First-principles data

SnCdAg (#107)
functional: PBEsol
frequency of the lowest Γ-point optical mode (negative values denote imaginary frequencies): 40.07 1/cm

V3ScB8 (#191)
functional: PBEsol
B0: 270 GPa